Task: estimate the optB88-vdW result for Sn substituting for In in ordered In0.25Ga0.5Al0.25P (P3m1) (site fraction 1/4).
Answer: calculated largest Eg near the Fermi energy 1.067 eV and calculated energy gap between occupied and unoccupied states 0.000 eV

Task: estimate the r²SCAN result for the (110) ScHfCoZn surface (P4mm) (d_slab = 4.5 Å).
Answer: workfunction 3.9 eV